HSE06 + one-dimensional multiphonon theory gives P on Si's site next to P on Si's site in alpha-quartz SiO2 (P3221) (net spin 0 μB at charge +2 and 1 μB at charge +1) (remark: one charge is never the lowest (negative U); the pair isn't bound at some charges; one vibration describes it poorly; from an extrapolated curve; near or past the s-wave limit, so it only shows fast capture; such values missed their lab check badly, and real capture can be far faster) a direct multiphonon-emission cross section for conduction-band electron capture at 300 K, q = +2 of 3.8e-12 cm², a direct multiphonon-emission cross section for conduction-band electron capture at 150 K, q = +2 of 7.4e-12 cm², a direct multiphonon-emission cross section for conduction-band electron capture at 450 K, q = +2 of 2.5e-12 cm², an electron trapping coefficient at 300 K via direct multiphonon emission, trap charge state +2 prior to capture of 6.3e-05 cm³/s and an activation energy of the electron capture cross-section near 300 K, charge state +2 of -0.03 eV. HSE06 on r2SCAN geometries gives an O atom (bonded to 2 In and 1 Ga; 3.10 Å from the defect) at an O vacancy holding two H (charge 0; as two H on metals; the missing O was bonded to 2 In and 1 Ga; nearest metals Ga at 1.8 Å, In at 2.1 Å, In at 2.5 Å, Ga at 3.0 Å and Zn at 3.0 Å) in amorphous In-Ga-Zn-O (In:Ga:Zn = 2:3:1) (remark: such values missed their lab check; a learned potential made the glass) a NQCC C_Q for ¹⁷O of 6.11 MHz. DD-PBE0 on r2SCAN geometries gives cobalt interstitial in amorphous ZnSnO₃ (charge q = +3, EF − E_VBM = Eg/2, mean of the per-cell minimum-energy sites) (remark: not checked against measurements; a learned potential made the glass) an E_sol (ref. free Co atom) of -6.13 eV. PBEsol on HSE06 geometries gives a Si dangling bond (backed by two Si and one O) (charge 0; spin moment 1 μB; 0.5 Å into the Si from the interface; nearest its centre are Si at 0.0 Å, O at 1.7 Å and Si at 2.4 Å) in a stack of HfO2 on Si(001) (remark: atoms' shifts narrowly missed their lab check; one small model of the interface) a defect-induced Si 2p XPS binding energy shift in the initial-state approximation, averaged over 2 atoms located 4.1 Å from the center of the defect of 0.01 eV.